Simulation summary

When Co3Al4 (R-3m, rhombohedral) is calculated with DFT-r2SCAN (remark: the magnetic order is undecided), the magnetic moment per atom is 0.0 μB per atom. We ran DFT-r2SCAN on V3Mn3Si2 (R32, rhombohedral) and found that its largest local moment is 1.86 μB, its μ0M is 0.31 T and its magnitude of the spin polarisation P at the Fermi energy is 26 %. We ran r²SCAN+U+rVV10 on a (0001)-oriented TlTiSbO6 surface (P312, trigonal) (remark: may be polar) and found that its surface energy per unit area is 1.8 J/m². When rutile tantalum dioxide is calculated with DFT-r2SCAN, the compression modulus is 274 GPa. We ran DFT-PBEsol on Cs6SiS4 (P63mc, hexagonal) and found that its ρ is 3.74 g/cm^3, its energy relative to competing phases is 148 meV per atom and its density of states at the Fermi level is 0.46 per eV per atom. We ran DFT-r2SCAN on CaZrGeO5 (P-1, triclinic) and found that its ρ is 4.43 g/cm^3, its energy relative to competing phases is 13 meV per atom and its cohesive energy Ec is 6.18 eV/atom. We ran DFT-PBEsol on the (0001) surface of Ti3NbIn2C2 (P3m1) and found that its surface energy per unit area is 1.9 J/m². When RuGa12 (Im-3m, cubic) is calculated with DFT-r2SCAN, the clean-limit λL (r2SCAN, SOC-corrected where applicable) is 42 nm, the clean-limit coherence length (r2SCAN, with any SOC correction) is 2052 nm, the product λ⟨ω²⟩ of EPC constant and mean square phonon frequency in r2SCAN, with any SOC correction is 121 meV² and the electron-phonon-coupling-weighted log-average phonon energy is 14.4 meV.